First-principles data

At the r2SCAN ΔSCF on HSE06 geometries level, an O atom (bonded to 1 Si at 1.64 Å and 2 Zr at 2.08 to 2.75 Å; 3.5 Å from the defect's centre; 0.9 Å into the amorphous SiO2 from the interface) at interstitial H (charge +1; 2.0 Å into the amorphous SiO2 from the interface) in a stack of a-ZrO2/a-SiO2 stack (remark: atoms' shifts narrowly missed their lab check; one small model of the interface; includes this model's interface dipole) shows an O 1s CLS vs. mean BE inside defect-free a-ZrO2 of 0.99 eV.
At the PBEsol ΔSCF on r2SCAN+rVV10 geometries level, an O atom (in a molecule with no bond to the surface; bonded to C; accepting 2 H bonds from O) of intact adsorbed benzaldehyde on α-Al2O3 (0001) (hydroxylated, bridging OH: 15.3 nm⁻²) (adsorption density 0.73 nm⁻²) (remark: not checked against measurements; less sure, as electrons probably drifted into a level that the hole pulls down) shows a core-level O 1s binding-energy shift (relative to O bonded to C in gaseous benzaldehyde) of -1.17 eV.
At the PBEsol ΔSCF on r2SCAN+rVV10 geometries level, an O atom (bonded to C and Si; one of 3 alike) of intact adsorbed Si(OEt)4 on adsorbate-free Ge(100) with buckled Ge-Ge dimers in a p(2×2) arrangement (adsorption density 0.78 nm⁻²) (remark: not checked against measurements) shows a ΔEB(O 1s) relative to O bound to C and Si in gaseous Si(OC₂H₅)₄ of 0.00 eV.
At the HSE06 ΔSCF level, an O atom (bonded to 2 Al at 1.82 to 1.90 Å and 2 Ga at 2.17 to 2.20 Å; 5.0 Å from the defect's centre; 1.2 Å into the amorphous Al2O3 from the interface) at interstitial H (charge +1; 0.5 Å into the amorphous Al2O3 from the interface) in a stack of amorphous Al2O3 on β-Ga2O3(-201) (remark: atoms' shifts narrowly missed their lab check; one small model of the interface; the glass has partly ordered; includes this model's interface dipole) shows an O 1s CLS vs. the mean O 1s line in pristine β-Ga2O3 of 0.55 eV.
At the PBEsol ΔSCF on r2SCAN geometries level, an O atom (bonded to 4 Hf at 2.15 to 2.33 Å; 2.4 Å from the defect's centre; 4.1 Å into the monoclinic HfO2(010) from the electrode's outer plane) at H on O's site (1.8 Å into the monoclinic HfO2(010) from the electrode's outer plane) in a stack of monoclinic HfO2(010) between Mo(110) electrodes with 5.6 more O per nm² (remark: atoms' shifts narrowly missed their lab check; one small model of the interface; the shift's zero is unsure by a few tenths of an eV) shows an O 1s binding energy minus its mean over atoms 3 to 5.5 Å from the metal in monoclinic HfO2(010) without the defect of 0.26 eV, a frozen-orbital (initial-state) contribution to the O 1s BE shift relative to the mean line of defect-free monoclinic HfO2(010) at 3–5.5 Å from the metal of 0.35 eV and an O 1s final-state shift relative to the mean line of defect-free monoclinic HfO2(010) between 3 and 5.5 Å from the metal of -0.09 eV.
According to r2SCAN ΔSCF on HSE06 geometries, an O atom (bonded to 2 Ga at 1.81 to 1.89 Å and 1 Zn at 1.92 Å; 3.8 Å from the defect's centre; 5.7 Å into the amorphous InGa3Zn2O8 from the other interface) at an O vacancy with added 2 H (charge +2; 5.9 Å into the amorphous InGa3Zn2O8 from the interface) in a stack of a-HfO2/a-InGa3Zn2O8 stack (remark: atoms' shifts narrowly missed their lab check; one small model of the interface; includes a wider rearrangement of the stack; atoms move off their sites; the passivant doesn't stay bonded at the defect) has an O 1s CLS vs. mean BE inside defect-free a-InGa3Zn2O8 of -0.46 eV.
At the r2SCAN ΔSCF level, La-site Bi (Bi_La) in hexagonal La2O3 (charge 0, atom: O with 1 Bi at 2.20 Å and 3 La at 2.41 Å, 2.2 Å from the defect) (remark: such values missed their lab check) shows an O 1s BE shift referenced to the same crystallographic site in the pristine host of 0.35 eV, an O 1s core-level binding energy shift relative to the average over O sites in the perfect crystal of 0.48 eV, an O 1s initial-state CLS vs. the equivalent site in defect-free bulk of 0.40 eV and a final-state relaxation contribution to the O 1s BE shift from the perfect-lattice value at the same site of -0.05 eV.
At the HSE06 ΔSCF level, an O atom (bonded to 3 Si at 1.77 to 1.82 Å; 4.4 Å from the defect's centre; at the Si/SiO2 interface at the channel's lower face) at an O vacancy (charge +2; 2.3 Å into the amorphous SiO2 from the SiO2/Hf0.5Zr0.5O2 interface nearest the channel's lower face) in a stack of Hf0.5Zr0.5O2/SiO2 gate stack on Si(001) (remark: atoms' shifts narrowly missed their lab check; one small model of the interface; includes a wider rearrangement of the stack; atoms move off their sites) shows an O 1s XPS peak shift on the binding-energy scale, measured from the mean position inside the defect-free amorphous SiO2 covering the top of the channel of 0.99 eV.